A surface Al atom (bonded to 3 O, and to C of the adsorbate; 0.4 Å above the adsorbate-free surface's top heavy atom; one of 3 alike) beside intact adsorbed AlMe3 on pristine α-Al2O3(0001) (adsorption density 0.73 nm⁻²) was studied in r²SCAN on r²SCAN+rVV10 geometries (remark: at best metastable, as a reacted form is lower), where its initial-state Bader charge of Al (no core hole) equals 2.46 e and its net Bader charge of the core-ionized aluminum atom, core-hole charge included equals 2.85 e.